{"compound": "tantalum nitride (TaN)", "space_group": "P-62m, no. 189", "system": "ε-phase, [10-10] tension, all other stress components relaxed", "method": "r²SCAN", "Young's modulus E in the linear elastic regime [GPa]": 461}
{"compound": "Re", "space_group": "P6_3/mmc, no. 194", "system": "stretched along [2-1-10], otherwise unconstrained", "method": "r²SCAN", "remark": "in r2SCAN the structure is unstable, or nearly so, even before it's strained", "Young's modulus E in the linear elastic regime [GPa]": 479}